Calculated properties

Within r²SCAN, monoclinic Ba7Nb28O43 in P2/m, #10 (remark: the magnetic order is undecided) is found to have a site magnetic moment (max.) of 0.38 μB, a μ_0M_s of 0.00 T and a magnitude of the spin polarization at the Fermi level of 0.00 %.

Within r2SCAN+U, La15Ni9O32 in P1 is found to have a site magnetic moment (max.) of 1.63 μB, a μ_0M_s of 0.08 T and an energy gain of the FM state over the most stable alternative spin configuration of -25 meV per magnetic atom.

triclinic Rb12U5IBr36 in P-1, #2 was studied in r2SCAN+U (remark: the magnetic order is undecided), where its site magnetic moment (max.) equals 1.96 μB, its μ_0M_s equals 0.04 T and its energy gain of the FM state over the most stable alternative spin configuration equals 0.0 meV per magnetic atom.

monoclinic Ca3GdPd11AuO16 in Cm, #8 was studied in r²SCAN (remark: the magnetic order is undecided), where its site magnetic moment (max.) equals 6.90 μB, its μ_0M_s equals 0.21 T and its energy gain of the FM state over the most stable alternative spin configuration equals -4 meV per magnetic atom.

Within GGA-PBEsol, trigonal Nb2WRe5N12 in P321, #150 is found to have a site magnetic moment (max.) of 0.56 μB, a μ_0M_s of 0.15 T, a magnitude of the spin polarization at the Fermi level of 87 % and an energy gain of the FM state over the most stable alternative spin configuration of 6 meV per magnetic atom.

Within r²SCAN, triclinic Sr3Ru8O16 in P-1, #2 (remark: the magnetic order is undecided) is found to have a site magnetic moment (max.) of 0.31 μB, a μ_0M_s of 0.06 T, a magnitude of the spin polarization at the Fermi level of 78 % and an energy gain of the FM state over the most stable alternative spin configuration of -2 meV per magnetic atom.

Within r2SCAN+rVV10, Eu2RuH6 in Fm-3m is found to have a site magnetic moment (max.) of 6.75 μB, a μ_0M_s of 1.60 T and an energy gain of the FM state over the most stable alternative spin configuration of 15 meV per magnetic atom.

rhombohedral Hf2MnAl3 in R-3m, #166 was studied in r²SCAN, where its site magnetic moment (max.) equals 3.25 μB, its μ_0M_s equals 0.00 T, its magnitude of the spin polarization at the Fermi level equals 0.00 % and its energy gain of the FM state over the most stable alternative spin configuration equals -8 meV per magnetic atom.

trigonal HfNbC in P3m1, #156 was studied in r²SCAN (remark: the magnetic order is undecided), where its site magnetic moment (max.) equals 0.12 μB, its μ_0M_s equals 0.15 T and its magnitude of the spin polarization at the Fermi level equals 32 %.

Within HSE, trigonal TiV4MoO9 in P3, #143 is found to have a site magnetic moment (max.) of 1.92 μB, a μ_0M_s of 0.15 T and an energy gain of the FM state over the most stable alternative spin configuration of -148.5 meV per magnetic atom.

Within GGA-PBEsol, Mo4CrAs4 in I4/m is found to have a site magnetic moment (max.) of 0.90 μB, a μ_0M_s of 0.00 T, a magnitude of the spin polarization at the Fermi level of 0.00 % and an energy gain of the FM state over the most stable alternative spin configuration of -11 meV per magnetic atom.

Li2VCl6 in R-3 was studied in r2SCAN+rVV10, where its site magnetic moment (max.) equals 0.96 μB, its μ_0M_s equals 0.06 T and its energy gain of the FM state over the most stable alternative spin configuration equals 1 meV per magnetic atom.

triclinic GdPaHf6O16 in P1, #1 was studied in r²SCAN (remark: the magnetic order is undecided), where its site magnetic moment (max.) equals 6.81 μB, its μ_0M_s equals 0.28 T and its energy gain of the FM state over the most stable alternative spin configuration equals 0.0 meV per magnetic atom.

Ba15Ca8Mo8O48 in F-43m was studied in r²SCAN, where its site magnetic moment (max.) equals 0.10 μB, its μ_0M_s equals 0.02 T, its magnitude of the spin polarization at the Fermi level equals 91 % and its energy gain of the FM state over the most stable alternative spin configuration equals 4.7 meV per magnetic atom.

Within r2SCAN+rVV10, orthorhombic Ti3Sn3Os2O16 in Pmm2, #25 is found to have a site magnetic moment (max.) of 0.77 μB and a μ_0M_s of 0.00 T.

rhombohedral PaCo4Sn in R3m, #160 was studied in r²SCAN, where its site magnetic moment (max.) equals 1.70 μB, its μ_0M_s equals 0.65 T and its magnitude of the spin polarization at the Fermi level equals 91 %.